Calculated properties

Task: estimate the MACE-MPA-0 (machine-learned potential) result for CsCl-type TiRu.
Answer: longitudinal wave velocity of the polycrystalline aggregate 6.581 km/s, v_t (polycrystal) 3.465 km/s and Debye temperature (elastic) 472.3 K

Task: estimate the r²SCAN result for SnGe3 (P-6m2).
Answer: a-axis lattice constant 4.173 Å, length of lattice vector c 13.69 Å, D_calc 5.413 g/cm3, average distance from each atom to its closest neighbor 2.497 Å, shortest Sn–X distance (X in the first shell) 2.596 Å and longest Sn–X distance (X = first-shell neighbor) 2.837 Å

Q: What does r²SCAN give for NbWMoSi₆ (Imm2)?
A: The longest Nb–X distance (X = first-shell neighbor) is 2.665 Å.

Task: estimate the GW (G0W0 from LDA) result for tetragonal zirconia.
Answer: calculated minimum direct band gap 5.910 eV
Experiment gives ZrO2 (tetragonal, P42/nmc) a smallest direct gap of 5.87 eV (film, nanostructure, 5 nm layers in Al2O3 nanolaminate, Al2O3 absorption subtracted, optical transmission and reflection).

Q: What does SevenNet-0 (machine-learned potential) give for TiCo₄Al₈ (I4/mmm)?
A: The E_form is -0.54 eV/atom.

Task: estimate the rev-vdW-DF2 result for a 2D sheet of HfZrP₂ICl.
Answer: electron affinity 4.63 eV

Task: estimate the PET-OMat-S (machine-learned potential) result for A15-type V₃Ge.
Answer: E_form -0.33 eV/atom
In the lab, it shows a formation enthalpy of -141.2 kJ/mol (cubic, 298 K).

Task: estimate the GGA-PBEsol result for CrSi2-type WAl₂.
Answer: calculated band gap 0.00 eV